{"compound": "amorphous multicomponent oxide with In, Ga and Zn cations in a mole ratio of 1:1:4", "system": "O atom (bonded to 1 Ga and 3 Zn at 1.85 to 2.02 Å), pristine structure from quench run 1", "method": "LAK on r2SCAN geometries", "remark": "such values missed their lab check; a learned potential made the glass", "¹⁷O NMR quadrupolar coupling parameter C_Q [MHz]": 2.78}
{"compound": "amorphous InGaZnO4", "system": "O atom (of a hydroxyl; neighbours Zn at 2.02 Å (which has 5 O), Zn at 2.14 Å (4 O), In at 2.40 Å (6 O); H at 0.989 Å; 0.99 Å from the defect) at interstitial H (charge -1; as a hydroxyl; nearest metals Zn at 2.4 Å, Zn at 2.4 Å, Zn at 2.5 Å, In at 2.7 Å and Ga at 2.8 Å)", "method": "LAK on r2SCAN geometries", "remark": "such values missed their lab check; a learned potential made the glass; metals trap two of the electrons, and in HSE06 such forms are almost never as stable as charge +1; includes a lasting rearrangement of the glass", "¹⁷O NMR quadrupolar coupling parameter C_Q [MHz]": -4.58, "η (EFG)": 0.13}
{"compound": "amorphous In-Ga-Zn oxide (In:Ga:Zn = 1:2:1)", "system": "O atom (bonded to 1 In and 2 Ga at 1.88 to 2.04 Å), defect-free, quenched sample 4", "method": "LAK on r2SCAN geometries", "remark": "such values missed their lab check; a learned potential made the glass", "¹⁷O NMR quadrupolar coupling parameter C_Q [MHz]": 3.39}
{"compound": "amorphous multicomponent oxide with In, Ga and Zn cations in a mole ratio of 2:1:1", "system": "O atom (bonded to 2 In and 1 Zn; 3.17 Å from the defect) at an O vacancy holding one H (charge +1; as H on metal; the missing O was bonded to 4 In; nearest metals In at 2.0 Å, In at 2.3 Å, In at 2.5 Å, In at 2.7 Å and In at 3.6 Å)", "method": "r2SCAN", "remark": "such values missed their lab check; a learned potential made the glass", "¹⁷O NMR quadrupolar coupling parameter C_Q [MHz]": 5.05, "η (EFG)": 0.34}